compound  symmetry  case  functional  result
Pt3In2  P63/mmc  Hf substituting for In (site 2 of 3), 1 in 16  DFT (r2SCAN)  density of states within about 0.4 eV of the Fermi level 0.233 states/eV per atom
HfPt6Ag  P4/mmm  neutral Ag-on-Pt antisite (next to 2 Ag, 2 Hf and 8 Pt), 32-atom cell  rMS-RPBEl  density of states within about 0.4 eV of the Fermi level 0.733 states/eV per atom
LaScNi$_2$Sn$_2$  C2/m  -  DFT (r2SCAN)  density of states within about 0.4 eV of the Fermi level 0.521 states/eV per atom
Sc3Cu2Al7  C2/m  Ge substituting for Al (6-fold site), 1 in 21  DFT-PBEsol  density of states within about 0.4 eV of the Fermi level 0.400 states/eV per atom
LaAg2Al2  I4/mmm  In substituting for Ag, 25% In  WC  density of states within about 0.4 eV of the Fermi level 0.477 states/eV per atom
MgRuNiGa  F-43m  neutral Ni vacancy, 32-atom cell  vdW-DF-cx  density of states within about 0.4 eV of the Fermi level 0.509 states/eV per atom
Fe3Co3Ga2  Pmmm  Pt substituting for Fe (next to 4 Fe and 4 Ga), 8.33% Pt  DFT-PBEsol  density of states within about 0.4 eV of the Fermi level 0.722 states/eV per atom; spin polarisation near the Fermi level -18.88 %; net spin moment of the cell 38.9 μB; largest spin moment on one atom 2.732 μB
Ti$_5$Ge$_2$Sb  I4/mcm  neutral Ti self-interstitial (Ti$_{\mathrm{i}}$), 32-atom host supercell  r2SCAN+D3(BJ)-ATM  density of states within about 0.4 eV of the Fermi level 0.834 states/eV per atom
In7Sn2  P-31m  neutral In interstitial, 27-atom cell  MS-PBEl  density of states within about 0.4 eV of the Fermi level 0.464 states/eV per atom
NbSn$_2$TeS$_3$Se$_2$  Cm  -  rev-vdW-DF2  density of states within about 0.4 eV of the Fermi level 0.282 states/eV per atom
Ti$_2$FePt$_2$CuAl$_2$  P$\bar{4}$m2  -  r2SCAN+rVV10  density of states within about 0.4 eV of the Fermi level 0.470 states/eV per atom; spin polarisation near the Fermi level 10.59 %; largest spin moment on one atom 2.102 μB
Nb$_2$CuSn  P4/mmm  neutral Nb monovacancy (VNb), 32-atom host supercell  PBEsol+SOC  density of states within about 0.4 eV of the Fermi level 0.573 states/eV per atom
NbSi$_7$C$_8$  P$\bar{4}$m2  neutral Si monovacancy (VSi) (site 3 of 3), 64-atom host supercell  GFN1-xTB (tight binding)  density of states within about 0.4 eV of the Fermi level 0.307 states/eV per atom
LaY$_5$P$_2$As$_4$  C2/m  -  hybrid DFT (HSE06)  density of states within about 0.4 eV of the Fermi level 0.062 states/eV per atom
rock-salt HfC  Fm$\bar{3}$m  substitutional F on the C site (FC), 6.25% F-doped  DFT (r2SCAN)  density of states within about 0.4 eV of the Fermi level 0.180 states/eV per atom
La3Ga3Al  P-1  neutral Ga vacancy (next to 2 Ga), 28-atom cell  DFT (r2SCAN)  density of states within about 0.4 eV of the Fermi level 0.736 states/eV per atom
Ca$_3$Pt$_2$Rh$_2$Ge$_4$  C2/m  substitutional Sn on the Ge site (SnGe) (3-fold site), 1 out of 12  AM05  density of states within about 0.4 eV of the Fermi level 0.408 states/eV per atom
LaMnFeSi$_2$  I$\bar{4}$m2  neutral Fe monovacancy (VFe), 25-atom host supercell  DFT-PBEsol  density of states within about 0.4 eV of the Fermi level 0.794 states/eV per atom; spin polarisation near the Fermi level -25.63 %; net spin moment of the cell 13.22 μB; largest spin moment on one atom 2.134 μB
Ta3Ru  Pm-3n  neutral N interstitial, 32-atom cell  hybrid DFT (HSE06)  density of states within about 0.4 eV of the Fermi level 0.431 states/eV per atom
CsRbHgF₆  P3m1, No. 156  neutral cesium self-interstitial, 27-atom cell  r2SCAN+D4  density of states within about 0.4 eV of the Fermi level 0.564 states/eV per atom
ZrTaSnTe6  P1  -  hybrid DFT (HSE06)  density of states within about 0.4 eV of the Fermi level 0.326 states/eV per atom
LuMoO$_4$  C2/c  -  DFT (r2SCAN)  density of states within about 0.4 eV of the Fermi level 0.176 states/eV per atom; spin polarisation near the Fermi level 97.93 %; largest spin moment on one atom 0.469 μB
LiLa$_3$Ti$_4$O$_{12}$  Cm  -  hybrid DFT (HSE06)  density of states within about 0.4 eV of the Fermi level 0.237 states/eV per atom
Ba3LaSn2O9  P-3m1  In substituting for Sn, 1 in 4  DFT (LDA)  density of states within about 0.4 eV of the Fermi level 0.701 states/eV per atom